DFT results

Q: What does vdW-DF3-opt1 give for the (110) surface of Hf2TaNi (P4/mmm) (13.2 Å film) (remark: doubtful: it includes the strain energy of another functional's geometry)?
A: The surface energy is 2.09 J/m2.

Task: estimate the GGA-PBEsol result for the (010) facet of Sc6SbSe5 (#12) (5.8-Å-thick slab).
Answer: surface energy 1.00 J/m2

Q: What does GGA-PBEsol give for the (101) facet of Rh3BSn (#127) (10.2-Å-thick slab)?
A: The surface energy is 2.26 J/m2.

Task: estimate the GGA-PBEsol result for the (100) facet of YBiV2O8 (#119) (3.6-Å-thick slab).
Answer: surface energy 0.51 J/m2